Computed values

Q: What does r2SCAN give for TiVNi4Be2 (No. 123)?
A: The elastic shear modulus is 105 GPa and the Young's modulus of elasticity is 266 GPa.

Task: estimate the r2SCAN result for TaBO4 (I41/a).
Answer: elastic shear modulus 159 GPa and Young's modulus of elasticity 410 GPa

Task: estimate the r²SCAN+rVV10 result for CsAgF2 (I4/mcm).
Answer: elastic shear modulus 14 GPa and Young's modulus of elasticity 35 GPa

Task: estimate the r2SCAN result for Cd3SiO5 (No. 129).
Answer: elastic shear modulus 45 GPa and Young's modulus of elasticity 121 GPa

Q: What does r²SCAN+rVV10 give for Cs2TlInTe4 (I-42m)?
A: The elastic shear modulus is 11 GPa and the Young's modulus of elasticity is 28 GPa.

Task: estimate the r2SCAN result for Sc4ZrTl3 (I4/mcm).
Answer: elastic shear modulus 39 GPa and Young's modulus of elasticity 101 GPa

Task: estimate the r2SCAN result for zabuyelite (Li2CO3) (C2/c).
Answer: elastic shear modulus 27 GPa and Young's modulus of elasticity 70 GPa

Q: What does r²SCAN+U give for α-UO3 (No. 164)?
A: The elastic shear modulus is 49 GPa and the Young's modulus of elasticity is 136 GPa.

Q: What does r2SCAN give for Ti3ZnGa2Al4 (No. 65)?
A: The elastic shear modulus is 83 GPa and the Young's modulus of elasticity is 201 GPa.

Q: What does r2SCAN give for cubic ReO3 (No. 221)?
A: The elastic shear modulus is 139 GPa and the Young's modulus of elasticity is 355 GPa.
In the lab, it shows a shear modulus of 125.76 GPa (cubic, 293 K, Hill average from single-crystal elastic constants, resonance).

Q: What does r2SCAN give for SrOs2B2 (No. 70)?
A: The elastic shear modulus is 54 GPa and the Young's modulus of elasticity is 148 GPa.

Q: What does r²SCAN+rVV10 give for TlAl5Cr2O12 (No. 148)?
A: The elastic shear modulus is 63 GPa and the Young's modulus of elasticity is 148 GPa.

Task: estimate the r2SCAN result for ScHfC2 (P4/nmm).
Answer: elastic shear modulus 126 GPa and Young's modulus of elasticity 313 GPa

Q: What does r2SCAN give for GdSc2B6 (P6/mmm)?
A: The elastic shear modulus is 178 GPa and the Young's modulus of elasticity is 403 GPa.

Q: What does r2SCAN give for TiWMoB6 (No. 160)?
A: The elastic shear modulus is 252 GPa and the Young's modulus of elasticity is 591 GPa.

Task: estimate the r2SCAN result for Sc4Ru7SiAs5 (No. 129).
Answer: elastic shear modulus 108 GPa and Young's modulus of elasticity 272 GPa

Q: What does r2SCAN give for Ir3Se8 (No. 148)?
A: The elastic shear modulus is 63 GPa and the Young's modulus of elasticity is 155 GPa.

Q: What does r2SCAN give for Y2SbO2 (No. 139)?
A: The elastic shear modulus is 36 GPa and the Young's modulus of elasticity is 93 GPa.

Q: What does PBE give for L21 YAu2In?
A: The elastic shear modulus is 21.6 GPa and the Young's modulus of elasticity is 60 GPa.

Task: estimate the r²SCAN+U result for Ni6SiO8 (No. 225).
Answer: elastic shear modulus 106 GPa and Young's modulus of elasticity 269 GPa

Q: What does r2SCAN give for TaFeB (No. 189)?
A: The elastic shear modulus is 183 GPa and the Young's modulus of elasticity is 446 GPa.

Q: What does r2SCAN give for Y2CdO2Br4 (No. 11)?
A: The elastic shear modulus is 18 GPa and the Young's modulus of elasticity is 44 GPa.

Task: estimate the r²SCAN+rVV10 result for CaHBO3 (No. 4).
Answer: elastic shear modulus 35 GPa and Young's modulus of elasticity 90 GPa

Task: estimate the r2SCAN result for Ag2AuIn4Sn2 (No. 164).
Answer: elastic shear modulus 14 GPa and Young's modulus of elasticity 39 GPa

Q: What does PBE give for Tm3Co4Ni3B2 (No. 12)?
A: The elastic shear modulus is 76 GPa and the Young's modulus of elasticity is 196 GPa.

Q: What does r²SCAN+U give for szmikite (MnSO4·H2O)?
A: The elastic shear modulus is 21 GPa and the Young's modulus of elasticity is 55 GPa.

Task: estimate the r2SCAN result for Ba4Nb2WO12 (No. 160).
Answer: elastic shear modulus 62 GPa and Young's modulus of elasticity 158 GPa

Q: What does r2SCAN give for rhombohedral MoB2?
A: The elastic shear modulus is 237 GPa and the Young's modulus of elasticity is 567 GPa.
As measured, MoB2 (phase not stated) has a Young's modulus of 569 GPa.

Q: What does r2SCAN give for EuYAl2O6 (No. 26)?
A: The elastic shear modulus is 125 GPa and the Young's modulus of elasticity is 311 GPa.

Q: What does r2SCAN give for Ba2LaVO6 (No. 36)?
A: The elastic shear modulus is 27 GPa and the Young's modulus of elasticity is 70 GPa.

Q: What does r2SCAN give for WMo5BC3 (Amm2)?
A: The elastic shear modulus is 130 GPa and the Young's modulus of elasticity is 344 GPa.

Task: estimate the r²SCAN+rVV10 result for CsUNbO6 (No. 14).
Answer: elastic shear modulus 20 GPa and Young's modulus of elasticity 51 GPa